DFT results

According to SevenNet-0 (machine-learned potential), SrLaAg2Sn2 (space group P-3m1) has a second-order elastic constant C44 of 15.70 GPa, a Poisson's ratio (Voigt–Reuss–Hill average) of 0.326, a longitudinal wave velocity of the polycrystalline aggregate of 3.272 km/s, a transverse acoustic velocity v_T in polycrystalline form of 1.663 km/s and an elastic Debye temperature θ_D of 182.5 K.

According to PET-OMAD-S (machine-learned potential), trigonal CSi (space group P3m1, trigonal) ((112̄0)-plane biaxial strain: -1.5%) has a lowest optical phonon frequency at Γ (imaginary shown as negative) of 159.0 cm^-1.